Computed values

PET-OMAD, quasi-harmonic to first order (on a structure that the potential relaxed and DFT didn't) predicts that half-Heusler HfCoSb (No. 216) has a mean linear thermal expansivity at room temperature calculated with a machine-learned force field (MLFF) of 8.3 ppm/°C, a mean linear thermal expansion coefficient from 300 to 1000 K predicted by a machine-learning potential of 8.7 ppm/°C, a Grüneisen parameter γ at room temperature (MLIP) of 1.62, an axial thermal expansivity along a at room temperature using a machine-learned force field of 8.3 ppm/°C, an αb (300 K, MLIP) of 8.3 ppm/°C and a MLIP-predicted c-axis CTE at room temperature of 8.3 ppm/°C. a learned potential, quasi-harmonic to first order, on a structure that the potential relaxed and DFT didn't predicts that cubic LuIr2In (No. 225) has a mean linear thermal expansivity at room temperature calculated with a machine-learned force field (MLFF) of 8.5 ppm/°C, a mean linear thermal expansion coefficient from 300 to 1000 K predicted by a machine-learning potential of 8.8 ppm/°C, a Grüneisen parameter γ at room temperature (MLIP) of 1.97, a (∂P/∂T)_V at room temperature from a machine-learned interatomic potential of 4.55 MPa/K, an axial thermal expansivity along a at room temperature using a machine-learned force field of 8.5 ppm/°C and an αb (300 K, MLIP) of 8.5 ppm/°C. a learned potential, quasi-harmonic to first order, on a structure that the potential relaxed and DFT didn't predicts that rhombohedral Ba2Au17 (No. 166) has a mean linear thermal expansivity at room temperature calculated with a machine-learned force field (MLFF) of 14.4 ppm/°C, a mean linear thermal expansion coefficient from 300 to 1000 K predicted by a machine-learning potential of 14.6 ppm/°C, a Grüneisen parameter γ at room temperature (MLIP) of 2.61, a (∂P/∂T)_V at room temperature from a machine-learned interatomic potential of 5.41 MPa/K, an axial thermal expansivity along a at room temperature using a machine-learned force field of 14.2 ppm/°C and an αb (300 K, MLIP) of 14.2 ppm/°C. PET-OMAD, quasi-harmonic to first order (on a structure that the potential relaxed and DFT didn't) gives tetragonal K2HgSiSe4 (No. 121) a mean linear thermal expansivity at room temperature calculated with a machine-learned force field (MLFF) of 30.2 ppm/°C, a Grüneisen parameter γ at room temperature (MLIP) of 1.34, an axial thermal expansivity along a at room temperature using a machine-learned force field of 42.3 ppm/°C, an αb (300 K, MLIP) of 42.3 ppm/°C and a MLIP-predicted c-axis CTE at room temperature of 6.0 ppm/°C. a learned potential, quasi-harmonic to first order, on a structure that the potential relaxed and DFT didn't predicts that orthorhombic ordered CuHg0.5Cd0.5In (No. 51) has a mean linear thermal expansivity at room temperature calculated with a machine-learned force field (MLFF) of 19.8 ppm/°C, a Grüneisen parameter γ at room temperature (MLIP) of 2.07, a (∂P/∂T)_V at room temperature from a machine-learned interatomic potential of 4.16 MPa/K, an axial thermal expansivity along a at room temperature using a machine-learned force field of 20.1 ppm/°C, an αb (300 K, MLIP) of 19.8 ppm/°C and a MLIP-predicted c-axis CTE at room temperature of 19.6 ppm/°C. a learned potential, quasi-harmonic to first order, on a structure that the potential relaxed and DFT didn't predicts that tetragonal TbPd2AsP (No. 107) has a mean linear thermal expansivity at room temperature calculated with a machine-learned force field (MLFF) of 15.3 ppm/°C, a Grüneisen parameter γ at room temperature (MLIP) of 2.64, a (∂P/∂T)_V at room temperature from a machine-learned interatomic potential of 6.03 MPa/K, an axial thermal expansivity along a at room temperature using a machine-learned force field of 8.4 ppm/°C, an αb (300 K, MLIP) of 8.4 ppm/°C and a MLIP-predicted c-axis CTE at room temperature of 28.9 ppm/°C. PET-OMAD, quasi-harmonic to first order (on a structure that the potential relaxed and DFT didn't) predicts that hexagonal HfZr2 (No. 191) has a mean linear thermal expansivity at room temperature calculated with a machine-learned force field (MLFF) of 9.5 ppm/°C, a mean linear thermal expansion coefficient from 300 to 1000 K predicted by a machine-learning potential of 9.6 ppm/°C, a Grüneisen parameter γ at room temperature (MLIP) of 1.41, an axial thermal expansivity along a at room temperature using a machine-learned force field of 10.7 ppm/°C, an αb (300 K, MLIP) of 10.7 ppm/°C and a MLIP-predicted c-axis CTE at room temperature of 6.9 ppm/°C. a learned potential, quasi-harmonic to first order, on a structure that the potential relaxed and DFT didn't predicts that cubic Y2MgRh (No. 225) has a mean linear thermal expansivity at room temperature calculated with a machine-learned force field (MLFF) of 13.2 ppm/°C, a mean linear thermal expansion coefficient from 300 to 1000 K predicted by a machine-learning potential of 13.6 ppm/°C, a Grüneisen parameter γ at room temperature (MLIP) of 1.68, a (∂P/∂T)_V at room temperature from a machine-learned interatomic potential of 2.96 MPa/K, an axial thermal expansivity along a at room temperature using a machine-learned force field of 13.2 ppm/°C and an αb (300 K, MLIP) of 13.2 ppm/°C. PET-OMAD, quasi-harmonic to first order, on a structure that the potential relaxed and DFT didn't gives tetragonal TiTa4C5 (No. 87) a mean linear thermal expansivity at room temperature calculated with a machine-learned force field (MLFF) of 6.1 ppm/°C, a mean linear thermal expansion coefficient from 300 to 1000 K predicted by a machine-learning potential of 7.3 ppm/°C, a Grüneisen parameter γ at room temperature (MLIP) of 1.88, a (∂P/∂T)_V at room temperature from a machine-learned interatomic potential of 5.28 MPa/K, an axial thermal expansivity along a at room temperature using a machine-learned force field of 5.7 ppm/°C and an αb (300 K, MLIP) of 5.7 ppm/°C. a learned potential, quasi-harmonic to first order, on a structure that the potential relaxed and DFT didn't predicts that Ba4Bi3 (I-43d) has a mean linear thermal expansivity at room temperature calculated with a machine-learned force field (MLFF) of 17.9 ppm/°C, a Grüneisen parameter γ at room temperature (MLIP) of 1.57, a (∂P/∂T)_V at room temperature from a machine-learned interatomic potential of 1.54 MPa/K, an axial thermal expansivity along a at room temperature using a machine-learned force field of 17.9 ppm/°C, an αb (300 K, MLIP) of 17.9 ppm/°C and a MLIP-predicted c-axis CTE at room temperature of 17.9 ppm/°C. a learned potential, quasi-harmonic to first order, on a structure that the potential relaxed and DFT didn't predicts that hexagonal MoGa2Al3 (No. 182) has a mean linear thermal expansivity at room temperature calculated with a machine-learned force field (MLFF) of 12.6 ppm/°C, a mean linear thermal expansion coefficient from 300 to 1000 K predicted by a machine-learning potential of 13.4 ppm/°C, a Grüneisen parameter γ at room temperature (MLIP) of 1.83, a (∂P/∂T)_V at room temperature from a machine-learned interatomic potential of 4.48 MPa/K, an axial thermal expansivity along a at room temperature using a machine-learned force field of 14.4 ppm/°C and an αb (300 K, MLIP) of 14.4 ppm/°C. a learned potential, quasi-harmonic to first order, on a structure that the potential relaxed and DFT didn't predicts that cubic Rh3In3Ge4 (No. 229) has a mean linear thermal expansivity at room temperature calculated with a machine-learned force field (MLFF) of 10.4 ppm/°C, a mean linear thermal expansion coefficient from 300 to 1000 K predicted by a machine-learning potential of 10.8 ppm/°C, a Grüneisen parameter γ at room temperature (MLIP) of 1.70, a (∂P/∂T)_V at room temperature from a machine-learned interatomic potential of 3.77 MPa/K, an axial thermal expansivity along a at room temperature using a machine-learned force field of 10.4 ppm/°C and an αb (300 K, MLIP) of 10.4 ppm/°C.